amorphous In-Ga-Zn oxide (In:Ga:Zn = 2:3:1), In atom (bonded to 5 O and 1 H; to 7 O without the defect; 2.06 Å from the defect) at an O vacancy with one H 2.9 Å away (charge -1; as H on metal; the missing O was bonded to 2 In and 2 Ga; the metals nearest to the vacant site are Zn at 0.9 Å, In at 2.2 Å, In at 2.4 Å, Ga at 2.6 Å and Zn at 3.4 Å) by r2SCAN (remark: not checked against measurements; a learned potential made the glass; metals trap two of the electrons, and in HSE06 such forms are almost never as stable as charge +1; without the cell's charged background, about 0.2 eV higher per unit of positive charge; with the core hole its sign may differ) → initial-state In 1s binding-energy shift (relative to its element's mean in the defect-free film) 0.20 eV, initial-state In 1s binding-energy shift (relative to the same atom without the defect) 0.29 eV
gas-phase dissociative electron attachment e⁻ + Ti(NHtBu)(OMe)3 → Ti(OMe)3 + NHtBu⁻ by ωB97M-V//ωB97X-D3(BJ) (remark: not checked against measurements) → thermochemical threshold energy at 0 K 2.41 eV
O* + NH* → N* + OH* on Ir(100) by rev-vdW-DF2 (remark: not checked against measurements) → reaction energy (each species adsorbed separately) 0.25 eV
CuAu-I ordered InGaAs2 (P-4m2), pair made of a substitutional Te impurity at the As site and a substitutional C impurity at the As site (Te_As–C_As), In and Ga in alternate (001) planes (the real alloy is mostly random), charge 0, atom: Te with 2 Ga at 2.74 to 2.85 Å and 2 In at 2.84 Å, part of the defect by r2SCAN → Bader charge of Te (ground state) -0.55 e